Task: estimate the DFT-PBEsol result for a single hafnium atom on the (101̄0) face of ruthenium.
Answer: minimum adatom–Ru distance in the ground-state adsorption geometry 2.56 angstrom, Δz from the clean surface's topmost atom, at the most stable binding site 1.49 angstrom, Bader charge in the ground-state adsorption site 1.15 e and absolute Hirshfeld spin moment of the adatom at its most stable site 0.00 Bohr magnetons